Computed values

In3NP2 (Cmc2_1), (110)-oriented surface, slab thickness = 3.8 Å
functional: HISS
electron affinity: 3.15 eV

RhVNb2 (P4_2/mmc), molybdenum-for-vanadium substitution, 1/8 substitution
functional: DFT (r2SCAN)
density of states within about 0.4 eV of the Fermi level: 0.962 states/eV per atom